Simulation summary

Formula & Case & Functional & Remark & ΔBE(Ga 2p3/2) vs. the substrate peak [eV] & Ga 2p3/2 initial-state shift vs. the substrate line [eV] & Ga 2p3/2 XPS shift due to final-state effects, measured from the substrate's own peak [eV] \\
\hline
hydroxylated (010) face of beta-Ga$_{2}$O$_{3}$ bearing 5.8 terminal and 5.8 bridging OH groups per square nanometer & surface Ga atom (bonded to 4 O, and to F of the adsorbate; 1.8 Å below the adsorbate-free surface's top heavy atom) beside intact adsorbed MoF6, surface coverage 0.73 nm⁻² & r2SCAN ΔSCF on r2SCAN+rVV10 geometries & its lab check passed, but had no case like this; at best metastable, as a reacted form is lower; a bond of the surface opens & 0.48 & 0.30 & 0.18 \\